Calculated properties

r²SCAN gives a Zn atom (bonded to 5 O; 3.47 Å from the defect) at an O vacancy holding two H (charge +2; as one H on metal and a hydroxyl; the missing O was bonded to 2 In and 1 Zn; nearest metals In at 2.1 Å, In at 2.1 Å, Zn at 2.6 Å, Zn at 3.6 Å and Zn at 3.6 Å) in low-density non-crystalline InGaZnO4 (mass density 5.53 g/cm³) (remark: not checked against measurements; a learned potential made the glass; without the cell's charged background, about 0.2 eV higher per unit of positive charge; with the core hole its sign may differ) an initial-state Zn 1s binding-energy shift (relative to its element's mean in the defect-free film) of 0.24 eV and an initial-state Zn 1s binding-energy shift (relative to the same atom without the defect) of 0.24 eV.